Computed values

compound; symmetry; functional; lattice parameter a [Å]; c [Å]; mass density [g/cm³]; average nearest-neighbor distance ⟨d_NN⟩ [Å]; shortest N–neighbor distance in the first coordination shell [Å]; maximum first-shell N–neighbour separation r_max [Å]
HfTiNbN3; #156; DFT-PBE; 3.124; 7.608; 9.328; 2.184; 2.125; 2.243